We ran r2SCAN+rVV10 on ordered Mg0.5Cd0.5Se [P-4m2, no. 115] and found that its G is 16 GPa and its elastic modulus is 43 GPa.
We ran DFT (r2SCAN) on Ba2PtZn [Amm2] and found that its G is 11 GPa and its elastic modulus is 29 GPa.
When Ag15Sr2Na2 [R-3m, no. 166] is calculated with DFT (r2SCAN), the G is 25 GPa and the elastic modulus is 66 GPa.
We ran r2SCAN+rVV10 on BiIn2Te3 [Immm] and found that its G is 19 GPa and its elastic modulus is 49 GPa.
When PbZr3N [Cmcm, no. 63] is calculated with DFT (r2SCAN), the G is 51 GPa and the elastic modulus is 135 GPa.
When GaFe10B3 [Fm-3m, no. 225] is calculated with DFT (r2SCAN), the G is 74 GPa and the elastic modulus is 196 GPa.
When scheelite-type strontium molybdate is calculated with DFT (r2SCAN), the G is 36 GPa and the elastic modulus is 92 GPa. In experiments on it, the shear modulus is 33 GPa and the Young's modulus is 87 GPa.
We ran r2SCAN+rVV10 on PdBa2O3 [Immm, no. 71] and found that its G is 49 GPa and its elastic modulus is 126 GPa.
We ran r2SCAN+rVV10 on CuGeAsTe [I212121] and found that its G is 34 GPa and its elastic modulus is 87 GPa.
When HfAg2Cs2S4 [P42/mcm, no. 132] is calculated with r2SCAN+rVV10, the G is 15 GPa and the elastic modulus is 39 GPa.
We ran DFT (r2SCAN) on BeHg2Te3 [Imm2, no. 44] and found that its G is 19 GPa and its elastic modulus is 51 GPa.
When Pd4ScCa3 [Pmmm, no. 47] is calculated with DFT (r2SCAN), the G is 28 GPa and the elastic modulus is 73 GPa.
We ran DFT (r2SCAN) on Ir6Ba7O19 [C2/m, no. 12] and found that its G is 48 GPa and its elastic modulus is 125 GPa.
When ZnGdAsO [P4/nmm, no. 129] is calculated with DFT (r2SCAN), the G is 41 GPa and the elastic modulus is 105 GPa.
We ran DFT (r2SCAN) on BiAu3Sr2 [Fmmm, no. 69] and found that its G is 16 GPa and its elastic modulus is 42 GPa.
When Ruddlesden–Popper Zr2Ba3O7 is calculated with r2SCAN+rVV10, the G is 72 GPa and the elastic modulus is 183 GPa.
When AlInCu2S4 [I-42m, no. 121] is calculated with DFT (r2SCAN), the G is 32 GPa and the elastic modulus is 85 GPa.
We ran DFT (r2SCAN) on Ti4MoC5 [R-3m] and found that its G is 207 GPa and its elastic modulus is 499 GPa.
When FeCoB2 [P21/m] is calculated with DFT (r2SCAN), the G is 158 GPa and the elastic modulus is 396 GPa.
We ran r2SCAN+rVV10 on ordered Sn0.125Si0.875 [P-43m, no. 215] and found that its G is 59 GPa and its elastic modulus is 145 GPa.
When AlEr5 [C2/m, no. 12] is calculated with r2SCAN+rVV10, the G is 32 GPa and the elastic modulus is 78 GPa.
We ran DFT (r2SCAN) on ZnCu6Ge [P-6m2, no. 187] and found that its G is 48 GPa and its elastic modulus is 129 GPa.
When Ga2TeSe2 [I41md, no. 109] is calculated with DFT (r2SCAN), the G is 19 GPa and the elastic modulus is 45 GPa.
We ran r2SCAN+U on VHgLiO4 [Cmcm, no. 63] and found that its G is 22 GPa and its elastic modulus is 59 GPa.
When rock salt indium monotelluride is calculated with r2SCAN+rVV10, the G is 16 GPa and the elastic modulus is 44 GPa.
When Ga2GeO4 [Ama2, no. 40] is calculated with DFT (r2SCAN), the G is 27 GPa and the elastic modulus is 69 GPa.
When ordered CdTe0.75S0.25 [Pmm2, no. 25] is calculated with r2SCAN+rVV10, the G is 14 GPa and the elastic modulus is 38 GPa.
When ScInTe3 [Pnma] is calculated with r2SCAN+rVV10, the G is 14 GPa and the elastic modulus is 35 GPa.
We ran DFT (r2SCAN) on Cu2NaPSe4 [I-42m, no. 121] and found that its G is 16 GPa and its elastic modulus is 43 GPa.
When Al5Ti2Sc [P4/mmm, no. 123] is calculated with DFT-PBEsol, the G is 71 GPa and the elastic modulus is 172 GPa.
We ran DFT (r2SCAN) on TiAg3Se4 [P-43m, no. 215] and found that its G is 7 GPa and its elastic modulus is 19 GPa.
When TaCoCa2O6 [P21/m, no. 11] is calculated with DFT (r2SCAN), the G is 88 GPa and the elastic modulus is 226 GPa.